When TeSe2 (space group C2) is calculated with HSE06+D3(BJ), the calculated direct gap E_g,dir is 1.293 eV.

When Lu6CoO12 (space group R-3) is calculated with SevenNet-l3i5 (machine-learned potential) (remark: without LO-TO splitting), the maximum zone-center phonon frequency (no LO-TO splitting) is 577 cm^-1.